Computed values

## oxygen vacancy with incorporated sulfur near the interface between amorphous Al2O3 and the amorphous InGaZn4O7 beneath it, 0.2 Å into the a-Al2O3 from interface 1
HSE06 hybrid DFT results
remark: one site in one model; this method missed its lab check
isotropic S-33 hyperfine coupling of the atom with the most spin (charge state +1): 41.2 MHz